Simulation summary

When a surface Hf atom (bonded to 6 O, and to O of the adsorbate; 4.0 Å below the adsorbate-free surface's top heavy atom) beside intact adsorbed acetylacetone (enol) on non-crystalline HfO₂ carrying 6.7 fluorine atoms per nm² of surface (at a coverage of 0.84/nm²) is calculated with HSE06 ΔSCF on r2SCAN+rVV10 geometries (remark: its lab check passed, but had no case like this; one small patch, and a learned potential made the glass; the surface is metastable, as it has a lower form; its calibration, in a metal, may not carry over; less sure for a transition metal in a compound), the binding energy Eb of the hafnium 4f7/2 level with respect to the vacuum level of the surface without adsorbates (calibrated to one measured line) is 21.92 eV.